DFT results

Ba3Sr4Ag4 (space group Immm) / r²SCAN / D(E$_{F}$): 0.76 per eV per atom
Pd$_{2}$Pt$_{2}$Cu (space group Immm) / r²SCAN / D(E$_{F}$): 1.24 per eV per atom
VCr$_{6}$Mn$_{2}$ (space group C2/m) / r²SCAN / D(E$_{F}$): 0.62 per eV per atom
RhPdGaAl (space group P4mm) / r²SCAN / D(E$_{F}$): 0.32 per eV per atom
SrCa2PdN (space group P4/mmm) / r²SCAN / D(E$_{F}$): 0.42 per eV per atom
Ti8Bi2Sb (space group C2/m) / r²SCAN / D(E$_{F}$): 0.44 per eV per atom
K$_{2}$Cd$_{3}$SnP$_{4}$ (space group Cm) / r²SCAN+rVV10 / D(E$_{F}$): 0.031 per eV per atom
Mg$_{2}$In$_{6}$Sn (space group P-1) / r²SCAN / D(E$_{F}$): 0.40 per eV per atom
La4SiAs2S (space group P2/m) / r²SCAN+rVV10 / D(E$_{F}$): 0.13 per eV per atom
Sc$_{8}$Rh$_{2}$Al (space group Imm2) / r²SCAN / D(E$_{F}$): 0.68 per eV per atom
Ga$_{5}$Bi (space group Cmmm) / r²SCAN / D(E$_{F}$): 0.38 per eV per atom
CrNp8S17 (space group C2/m) / r²SCAN / D(E$_{F}$): 0.11 per eV per atom
La$_{4}$Ga$_{2}$Sn$_{5}$ (space group P2/m) / r²SCAN / D(E$_{F}$): 0.30 per eV per atom
Sr$_{3}$Cu$_{4}$Au$_{2}$ (space group C2/m) / r²SCAN / D(E$_{F}$): 0.35 per eV per atom
Fe4NiPt4 (space group I4/mmm) / r²SCAN / D(E$_{F}$): 0.78 per eV per atom
NiPt$_{3}$B$_{2}$ (space group C2/m) / r²SCAN / D(E$_{F}$): 0.28 per eV per atom